loss of one F atom from adsorbed MoF4 to the Mo(321) surface, leaving MoF3* and F* by r2SCAN+rVV10//rev-vdW-DF2 (remark: the same calculation in rev-vdW-DF2 missed its lab check) → activation energy (Ea) relative to the adsorbed reactant state 0.17 eV
surface reaction cyclo[C(C(C)(CH2))CH(O)CHC(C)CHCH](a) → cyclo[C(C(C)(CH2))CH(O)CC(C)CHCH](a) + H(a) on the Ru(0001) facet by RPBE//rev-vdW-DF2 → activation energy (Ea) relative to the adsorbed reactant state 1.49 eV
the reaction cyclo[CH2CH2CH2CHCH]* → cyclo[CH2CH2CHCHCH]* + H* on Ir(111) by optB88-vdW//rev-vdW-DF2 (remark: the same calculation in rev-vdW-DF2 missed its lab check) → activation energy (Ea) relative to the adsorbed reactant state 0.61 eV, transition-state energy referenced to the vapor-phase reactant -0.91 eV
breakdown of Rh(PF3)4 already adsorbed on rhodium (111) into Rh(PF3)3* and PF3* by rev-vdW-DF2 (remark: this method missed its lab check) → activation energy (Ea) relative to the adsorbed reactant state 0.10 eV